Q: What does r2SCAN meta-GGA give for oxygen at an interstitial site near the junction of orthorhombic-phase Hf0.5Zr0.5O2(100) and amorphous SiO2 (0.2 Å into the orthorhombic Hf0.5Zr0.5O2 from interface 1, bonded to 1 Hf + 2 Zr at charge +1, bonded to 1 Hf + 2 Zr at charge -2) (remark: one site in one model; the defect moves or rebonds away from this site; the same calculation in HSE06 missed its lab check)?
A: The position of the +1/0 level above the valence-band top of orthorhombic Hf0.5Zr0.5O2 is 0.97 eV and the position of the 0/-2 level above the valence-band top of orthorhombic Hf0.5Zr0.5O2 is 1.14 eV.

Task: estimate the HSE06 hybrid DFT result for oxygen at an interstitial site near the junction of orthorhombic-phase Hf0.5Zr0.5O2(100) and amorphous Al2O3 (z = 2.4 Å into a-Al2O3 (z = 0 at interface 1), nearest bonded atoms 4 Al at q = 0 and 3 Al at q = -2) (remark: one site in one model; a metastable level; not converged with the cell's size; this method missed its lab check).
Answer: position of the 0/-1 level above the valence-band top of orthorhombic Hf0.5Zr0.5O2 2.75 eV, (0/-1) transition level below the conduction band minimum of orthorhombic Hf0.5Zr0.5O2 2.82 eV, (0/-1) charge transition level above the VBM of amorphous Al2O3 2.33 eV, (0/-1) charge transition level below the CBM of amorphous Al2O3 3.11 eV, position of the -1/-2 level above the valence-band top of orthorhombic Hf0.5Zr0.5O2 2.13 eV and (-1/-2) transition level below the conduction band minimum of orthorhombic Hf0.5Zr0.5O2 3.44 eV